clean c-TaN(100) with a distorted structure, surface Ta atom (bonded to 5 N, and to Br of the adsorbate; 0.5 Å below the adsorbate-free surface's top heavy atom) beside reacted HBr (split into Br (on Ta) and H (on Ta)), surface coverage 0.65 nm⁻² | r²SCAN ΔSCF on r²SCAN+rVV10 geometries (remark: its lab check passed, but had no case like this; the thin slab distorts; the surface is metastable, as it has a lower form; the slab is probably too thin, so it may be 0.4 eV off; other products may be lower) | tantalum 4f7/2 core-electron binding energy shift (ΔCEBE) from the same level in the substrate: -0.03 eV | initial-state term of ΔEB(Ta 4f7/2) relative to the substrate line: -0.12 eV | core-hole screening contribution to the Ta 4f7/2 BE shift relative to the substrate signal: 0.09 eV